Simulation summary

DFT-PBE run on TiVO4 in I-4m2, no. 119 finished: net spin moment = 0.17 μ_B/atom